Computed values

Formula  Case  Functional  Remark  Estimated asymptotic outward kinetic energy of SiCl for an initial recoil energy of 39.05 eV [eV]
Cl-covered α-cristobalite SiO₂(101) (4.9 Cl atoms/nm²)  recoil ejection of SiCl from the surface, COM kick to SiCl along the outward normal, 3 Si-O bonds to slab, group's Si at depth 1.88 Å from topmost atom, A_cell = 1.63 nm², T = 0 K  r2SCAN molecular dynamics  not checked against measurements; it's so stretched that it may come apart  15.88